DFT results

[rev-vdW-DF2] Al(CH3CH(CH2)CH3)Cp adsorbed on Al/Cu-terminated θ-CuAl2(101): shortest interfacial Al–Cu bond, adsorbate Al to surface Cu = 2.34 Å, nearest-neighbor distance from adsorbate Al to surface Al = 3.03 Å, shortest interfacial C–Al bond, adsorbate C to surface Al = 2.38 Å, longest Al-C bond length in the adsorbate = 2.39 Å, max. C-C bond length (adsorbate) = 1.54 Å